## CdZn3SeTe3 in Amm2
Stillinger-Weber (force field) results
bulk elastic modulus: 64 GPa

## Ga3Al3P4Bi2 in Pmm2
GGA-PBEsol results
formation enthalpy: -0.24 eV per atom

## NaLiBe2Sb2 in P-3m1
GGA-PBEsol results
lowest zone-centre optic mode frequency (negative when imaginary): 53.69 cm-1

## VWTaRu in F-43m
GGA-PBEsol results
formation enthalpy: -0.06 eV per atom

## Sc2RuPd in P4/mmm, at the lattice parameters of Sc2RuNi
HSE06 hybrid DFT results
computed electronic band gap: 0.00 eV

## Mg2SiO4 in P-3m1, ε_[1-100] = +2.4%, uniaxial
rigid-ion Morse (force field) results
strain-induced change in total energy: 1.768 meV/atom
uniaxial stress (+ tensile, − compressive): 2.096 GPa

## KNaAl2Si2 in P4mm
HSE06 hybrid DFT results
remark: doubtful: it includes the strain energy of another functional's geometry
formation enthalpy: -0.10 eV per atom

## Mg2LaPd2 in Fmmm
SOGGA results
DOS within ~0.4 eV of EF: 0.519 states/eV per atom

## PdPtS4 in P2/m
RPA@r²SCAN results
alloy formation enthalpy from the P-3m1 parent compounds PdS2 and PtS2: -5.529 meV/atom

## MnPt8 in I4/mmm, [100]–[001] shear strain: +4.5%
HSE06 hybrid DFT results
DOS within ~0.2 eV of EF: 0.560 states/eV per atom
spin polarisation in the vicinity of the Fermi level: 1.88 %
largest on-site spin moment: 4.318 μB

## Cu3Si in P4/mmm
HSE06 hybrid DFT results
DOS within ~0.4 eV of EF: 0.238 states/eV per atom

## BeZn5S6 in P3m1
GGA-PBEsol results
lowest zone-centre optic mode frequency (negative when imaginary): 44.34 cm-1
one-third of the trace of the high-frequency dielectric tensor: 5.905
orientationally averaged refractive index in the long-wavelength limit: 2.430
optical birefringence (extraordinary minus ordinary): 0.042

## In2Al3As3P2 in R3m, under biaxial strain of +1% in the (0001) plane
r2SCAN meta-GGA results
strain-induced change in total energy: 2.353 meV/atom
mean in-plane normal stress in the tension-positive convention: 1.549 GPa

## TiNbC2 in Pmm2
r2SCAN meta-GGA results
V/N: 11.2 A^3/atom

## CoSc3N in Pm-3m
PET-OMat-S (machine-learned potential) results
Hill-averaged shear modulus GH: 49.84 GPa
Hill Young's modulus EH: 128.9 GPa
stiffness matrix element C11: 163.6 GPa
stiffness matrix element C12: 74.50 GPa
stiffness matrix element C44: 53.73 GPa
Poisson's ratio (Hill): 0.294

## K2Tl3InBr6 in C2, +1% biaxial strain in the (001) plane
r2SCAN meta-GGA results
first-shell Br bond distance (max.): 3.383 Å
relative change in the (001) interplanar spacing: -1.454 %